Computed values

Crystal; Symmetry; Functional; Remark; Bulk modulus [GPa]
In7P5Sb2; R3m, No. 160; DFT-PBEsol; -; 57
Co4HfNbSi4; Cmmm, No. 65; PET-OMat-S (machine-learned potential); -; 192
SrNi; P6_3/mmc, No. 194; SevenNet-0 (machine-learned potential); -; 42
ordered SrMg0.5Zn0.5; P4/mmm, No. 123; PBEsol+SOC; -; 24
Ni5Sn; Cmmm, No. 65; SevenNet-l3i5 (machine-learned potential); -; 165
Ba4MgSe5; R-3m, No. 166; DFT-PBEsol; -; 43
Na2Al2STeSe2; C2; PET-MAD-S 1.6 (machine-learned potential); -; 30
Ga2Al3O8; C2/m, No. 12; DFT-PBEsol; -; 181
CuAlSeS; Cc, No. 9; DFT-PBEsol; -; 82
yttrium niobate; I4_1/amd, No. 141; DFT-PBEsol; -; 135
In2SeBr2Cl2; Fmmm, No. 69; DFT-PBEsol; -; 16
CsRb3As4H4; P1; DFT-PBEsol; doubtful: it relaxed to a cell whose proportions differ from the given one's by over 8%; 13